DFT results

InAlSb2 [P-4m2] by r²SCAN+rVV10 → elastic Debye temperature θD 241.0 K